Calculations on the gas-phase dissociative ionization e⁻ + SeCl(OiPr) → SeCl + OiPr⁺ (rearranged) + 2 e⁻ with CCSD(T)//ωB97X-D3(BJ) (remark: not checked against measurements) yield a thermochemical threshold energy at 0 K of 8.16 eV.